Computed values

crystal, system, method, remark, "log10 kf (kf in s⁻¹, ZPE-corrected) at 125 °C", "log10 kf (kf in s⁻¹, ZPE-corrected) at 400 °C", base-10 logarithm of the reverse rate constant (s⁻¹) including zero-point energy at 125 °C, base-10 logarithm of the reverse rate constant (s⁻¹) including zero-point energy at 400 °C
O-vacancy defect near the interface between Al2O3 and Al0.25Ga0.75N(0001), "4.8 Å into the amorphous Al2O3 from interface 1, the Ga face, (0001), of Al0.25Ga0.75N against Al2O3, total charge +1, reaction: H in the O vacancy → the vacancy + H on a nearby anion", HSE06 + transition-state theory with a kT/h prefactor, one path at one site in one model; not checked against measurements, -16.4, -4.2, 5.6, 8.8